r2SCAN+rVV10 run on anatase TiO2 supercell of 16 formula units with 1 La and 1 Sb substituting for Ti, lowest arrangement found, stress-free, space group P1, the ideal anatase cell's axes a ≤ b (remark: not checked against measurements; functionals give different space groups; the cell is polar, so this may be a frozen ferroelectric's response; includes local shifts around the defects) finished: ionic polarization calculated from formal charges = 7.3 μC cm⁻²
r2SCAN+rVV10 run on perovskite (BaTiO3)_8 containing 6 substitutional Pb at Ba positions, one quasi-random cell, stress-free, space group P4mm, pseudocubic axes a ≤ b ≤ c (remark: not checked against measurements; the cell is polar, so this may be a frozen ferroelectric's response; includes local shifts around the defects) finished: ionic polarization calculated from formal charges = 49.2 μC cm⁻²
GGA-PBEsol run on SrZrO3 in the perovskite structure with 1 Y and 1 F substituting for Zr and O, respectively, per 8 f.u., lowest arrangement found, stress-free, space group P1, pseudocubic axes a ≤ b ≤ c (remark: not checked against measurements; the cell is polar, so this may be a frozen ferroelectric's response; includes local shifts around the defects) finished: ionic polarization calculated from formal charges = 1.4 μC cm⁻²
GGA-PBEsol run on anatase TiO2 with 1 La for Ti and 1 P for Ti in 16 formula units, lowest arrangement found, stress-free, space group P1, the ideal anatase cell's axes a ≤ b (remark: not checked against measurements; the cell is polar, so this may be a frozen ferroelectric's response; includes local shifts around the defects) finished: ionic polarization calculated from formal charges = 6.0 μC cm⁻²
r2SCAN+rVV10 run on NaCl-type MgO with 4 Be substituted for Mg per 16 formula units, one quasi-random cell, (001) film clamped to the lattice of VN, space group P1, pseudocubic axes a ≤ b (remark: not checked against measurements; the film keeps a shear from its dopants' order; includes local shifts around the defects) finished: ionic polarization calculated from formal charges = 50.8 μC cm⁻²
r2SCAN+rVV10 run on SrTiO3 in the perovskite structure with 1 Ca and 1 Hf substituting for Sr and Ti, respectively, per 8 f.u., one quasi-random cell, stress-free, space group P1, pseudocubic axes a ≤ b ≤ c (remark: not checked against measurements; the perovskite cell's tilts and polarity may come from its cation order; the cell is polar, so this may be a frozen ferroelectric's response; omits the quantum motion that keeps real SrTiO3 non-polar; includes local shifts around the defects) finished: ionic polarization calculated from formal charges = 14.6 μC cm⁻²
GGA-PBEsol run on BaZrO3 in the perovskite structure with 1 Y and 1 F substituting for Zr and O, respectively, per 8 f.u., lowest arrangement found, stress-free, space group Cm, pseudocubic axes a ≤ b ≤ c (remark: not checked against measurements; the cell is polar, so this may be a frozen ferroelectric's response; includes local shifts around the defects) finished: ionic polarization calculated from formal charges = 1.3 μC cm⁻²
DFT-LDA run on SrTiO3 in the perovskite structure with 1 Na and 1 Nb substituting for Sr and Ti, respectively, per 8 f.u., one quasi-random cell, stress-free, space group Cm, pseudocubic axes a ≤ b ≤ c (remark: not checked against measurements; the cell is polar, so this may be a frozen ferroelectric's response; omits the quantum motion that keeps real SrTiO3 non-polar; includes local shifts around the defects) finished: ionic polarization calculated from formal charges = 11.4 μC cm⁻²
GGA-PBEsol run on a (111) superlattice of perovskite BaTiO3 and BaZrO3, 3 and 1 cation planes in turn, stress-free, space group P1, pseudocubic axes a ≤ b ≤ c (remark: not checked against measurements; functionals give different space groups; the cell is polar, so this may be a frozen ferroelectric's response) finished: ionic polarization calculated from formal charges = 14.7 μC cm⁻²
GGA-PBEsol run on perovskite (BaTiO3)_8 containing 1 substitutional Cd at Ba positions, stress-free, space group Amm2, pseudocubic axes a ≤ b ≤ c (remark: not checked against measurements; functionals give different space groups; the cell is polar, so this may be a frozen ferroelectric's response; includes local shifts around the defects) finished: ionic polarization calculated from formal charges = 28.4 μC cm⁻²
DFT-LDA run on BaTiO3 in the perovskite structure with 1 Nd and 1 Al substituting for Ba and Ti, respectively, per 8 f.u., one quasi-random cell, stress-free, space group R3m, pseudocubic axes a ≤ b ≤ c (remark: not checked against measurements; the cell is polar, so this may be a frozen ferroelectric's response; includes local shifts around the defects) finished: ionic polarization calculated from formal charges = 11.1 μC cm⁻²
r2SCAN+rVV10 run on perovskite SrZrO3 with 2 Er for Zr and 1 O vacancy in 8 formula units, lowest arrangement found, stress-free, space group Pm, pseudocubic axes a ≤ b ≤ c (remark: not checked against measurements; the cell is polar, so this may be a frozen ferroelectric's response; includes local shifts around the defects) finished: ionic polarization calculated from formal charges = 3.0 μC cm⁻²
r2SCAN+rVV10 run on BaTiO3 in the perovskite structure with 3 La and 3 Al substituting for Ba and Ti, respectively, per 8 f.u., one quasi-random cell, stress-free, space group Cm, pseudocubic axes a ≤ b ≤ c (remark: not checked against measurements; the cell is polar, so this may be a frozen ferroelectric's response; includes local shifts around the defects) finished: ionic polarization calculated from formal charges = 2.8 μC cm⁻²
DFT-LDA run on rutile TiO2 with 1 Ga for Ti and 1 P for Ti in 16 formula units, lowest arrangement found, stress-free, space group P1, the ideal rutile cell's axes a ≤ b (remark: not checked against measurements; the rutile cell can't hold a distortion that may lower it; the cell is polar, so this may be a frozen ferroelectric's response; undoped rutile TiO2 comes out much too soft; includes local shifts around the defects) finished: ionic polarization calculated from formal charges = 15.6 μC cm⁻²